- Li<sub>4</sub>AgAu<sub>3</sub>O<sub>4</sub> in C2/m, No. 12: DFT-PBEsol (remark: without LO-TO splitting) ω<sub>max</sub>(Γ) 516 cm^-1
- CaSnO<sub>3</sub> in R3c, No. 161: DFT-r2SCAN (remark: without LO-TO splitting) ω<sub>max</sub>(Γ) 736 cm^-1